We ran r²SCAN on Bi12HfO20 (I23) ((001) plane strained biaxially by +2.4%) and found that its hole mass (harmonic mean over directions) is 1.194 m_e, its energy relative to the unstrained cell is 6.978 meV/atom and its mean in-plane stress, positive in tension is 2.986 GPa.
When C7H4Br2S (P21/m) is calculated with r²SCAN+D3(BJ) (remark: doubtful), the hole mass (harmonic mean over directions) is 3.741 m_e.
When BaPd2S4 (P21/m) (-0.8% biaxial strain in the (001) plane) is calculated with GGA-PBEsol (remark: doubtful), the hole mass (harmonic mean over directions) is 1.174 m_e.
We ran r²SCAN+D3(BJ) on C20H16Br2 (P-1) (at 6 GPa) and found that its hole mass (harmonic mean over directions) is 1.730 m_e.